First-principles data

[PBE] tetragonal AuCu2 (I4/mmm), ε_[110] = +1%, uniaxial: computed bandgap energy = 0.00 eV
[PET-MAD-S 1.6 (machine-learned potential)] monoclinic ordered W0.25Mo0.75 (P2/m), (001) biaxial strain, ε = +1.5%: strain energy per atom = 7.965 meV per atom, average in-plane stress (σxx + σyy)/2 (tensile > 0) = 5.272 GPa
[LDA] hexagonal Sc2GaAlO6 (P-6m2), (0001) biaxial strain, ε = -3%: computed bandgap energy = 3.44 eV
[MACE-MPA-0 (machine-learned potential)] rhombohedral Hg2PF (R3m): cell volume per atom = 24.7 Å³ per atom